Simulation summary

RPBE ΔSCF on r²SCAN+rVV10 geometries predicts that a Ru atom (in C12H13Ru; bonded to 8 C, and to 3 Ru of the surface) of reacted (benzene)(1,3-cyclohexadiene)ruthenium (split into C12H13Ru (on Ru) and H (on Ru)) on clean Ru(0001) (coverage 0.99 × 10¹⁴ cm⁻²) (remark: its lab check passed, but had no case like this; other products may be lower; less sure for a transition metal in a compound) has a core-level Ru 3d5/2 binding energy (from the Fermi level, calibrated to one measured line) of 280.09 eV and a core-level Ru 3d5/2 binding-energy shift (relative to the substrate's own line) of 0.09 eV.
RPBE ΔSCF on r²SCAN+rVV10 geometries predicts that a surface Ru atom (bonded to 6 Al and 4 Ru, and to O of the adsorbate; 0.1 Å above the adsorbate-free surface's top heavy atom) beside intact adsorbed SiMe3(OH) on bare RuAl(110) (coverage 1.00 per nm²) (remark: its lab check passed, but had no case like this; its calibration, in a metal, may not carry over) has a core-level Ru 3d5/2 binding energy (from the Fermi level, calibrated to one measured line) of 278.80 eV.